Computed values

GeSnSeTe (Cm, no. 8) by DFT (PBEsol) -> volume 26.3 Å³/atom
Mn3Al9Si (P63/mmc), Cd substituting for Al (13-fold site), 1 in 18 by PBEsol+DMFT -> largest lasting moment of a d shell in the paramagnet 1.094 μB, largest instantaneous moment of a d shell 2.175 μB
MgZnO2 (P3m1), neutral O vacancy (site 4 of 6), 36-atom cell by r2SCAN meta-GGA -> calculated widest gap near the Fermi level 1.427 eV, calculated gap between filled and empty levels 1.427 eV; vs expt.: Mg0.5Zn0.5O (alloy): band gap = 4.5 eV (film, metastable solid solution)
TlBr2I (C2/m, no. 12) by HSE06 hybrid DFT -> calculated widest gap near the Fermi level 2.396 eV, calculated gap between filled and empty levels 2.396 eV